First-principles data

compound  symmetry  method  plasma frequency [eV]  RMS Fermi velocity [×10⁵ m/s]  ρ·λ [×10⁻¹⁶ Ω m²]  minimum unscreened plasma frequency [eV]  ħω_p (max) [eV]  ρ0λ along the best axis [×10⁻¹⁶ Ω m²]
orthorhombic SrPdSn2  Cmcm  DFT-r2SCAN  4.60  7.27  17.4  3.56  5.28  13.1
orthorhombic RhPd3Si2  Pmc21  DFT-r2SCAN  3.22  4.89  25.1  2.19  3.96  17.8
trigonal Sc2Ru3Sn  P-3m1  DFT-r2SCAN  4.59  4.42  11.4  4.35  4.70  11.0
MgIr6Ga5  Cmmm  DFT-r2SCAN  4.86  10.4  23.6  4.72  4.96  22.7
rhombohedral La2RhTe  R-3m  r2SCAN+rVV10  3.62  4.98  19.2  3.51  3.82  16.1
monoclinic Ba3Ga2Ge4  C2/m  DFT-r2SCAN  2.93  4.34  26.3  2.51  3.33  21.0
orthorhombic V3CP  Cmcm  DFT-r2SCAN  3.65  2.82  11.8  2.79  4.47  8.96
tetragonal Y2AgSb4  P-4m2  r2SCAN+rVV10  5.25  8.50  16.9  2.81  6.11  13.1
CoAuSe2  P21/m  DFT-r2SCAN  0.36  1.70  699  0.32  0.41  572
La4P2TeS  P2/m  r2SCAN+rVV10  3.50  5.70  24.1  3.21  3.69  22.1
tetragonal La4Ga2N  I4/mmm  DFT-r2SCAN  2.31  3.23  32.5  1.72  3.19  19.1
monoclinic La4AsPSe2  P2/m  r2SCAN+rVV10  3.90  6.51  22.1  3.77  4.07  20.6